Computed values

DFT (PBEsol) gives IrO2 in P42/mnm (-0.75% biaxial strain in the (001) plane) a near-Fermi-level density of states (DOS, window half-width ≈ 0.2 eV) of 0.467 states/eV per atom and an E_strain of 2.067 meV/atom.